DFT results

| Compound | Symmetry | Functional | Remark | Excess of the least direct gap over the band gap by DD-r2SCANH [eV] |
|---|---|---|---|---|
| TaTiAgSrO6 | #146 | DD-r2SCANH with spin-orbit coupling | - | 0.11 |
| Sr11Ge4N6 | #125 | DD-r2SCANH with spin-orbit coupling | - | 0.00 |
| Mg3YCa3LiSeS7 | #8 | DD-r2SCANH with spin-orbit coupling | - | 0.00 |
| Tl2Ga2Se3S | C2/c | DD-r2SCANH with spin-orbit coupling | - | 0.08 |
| beta-PbO | Pbcm | DD-r2SCANH with spin-orbit coupling | - | 0.41 |
| strontium magnesium telluride (SrMgTe2) | #140 | DD-r2SCANH with spin-orbit coupling | - | 0.00 |
| InCrNbO7 | P3 | DD-r2SCANH with spin-orbit coupling | - | 0.00 |
| Sn3Ge3N8 | R-3m | DD-r2SCANH with spin-orbit coupling | - | 0.00 |
| Mg2TaN3 | Cmcm | DD-r2SCANH with spin-orbit coupling | - | 0.08 |
| Sb2Si2O7 | #2 | DD-r2SCANH with spin-orbit coupling | - | 0.11 |
| HoLaSiO4Te | #57 | DD-r2SCANH | 4f levels left out | 0.04 |
| AlSb | F-43m | DD-r2SCANH with spin-orbit coupling | - | 0.65 |